| compound | symmetry | system | functional | remark | result |
|---|---|---|---|---|---|
| KAg9Zn2 | I41/amd | (211) surface | r2SCAN meta-GGA | - | surface energy 0.80 J/m2 |
| GaTeCl | No. 58 | - | G0W0 with the Wannier-Mott model (from r2SCAN) | with the binding by the Wannier-Mott model | calculated optical bandgap at the G0W0/BSE level 3.32 eV; lowest direct exciton energy (G0W0+BSE) 3.35 eV |
| CdBeGe$_{2}$As$_{4}$ | No. 82 | - | DD-RSH-CAM with spin-orbit coupling | - | calculated E$_{g}$^dir − E$_{g}$ (DD-RSH-CAM) 0.12 eV |
| Pd6Zn2B | Fm-3m | - | r2SCAN meta-GGA | - | K$_{0}$ 169 GPa |